DFT results

With HSE03, we obtain for SnGeSi4N8 [Pm] a calculated smallest direct gap of 4.142 eV.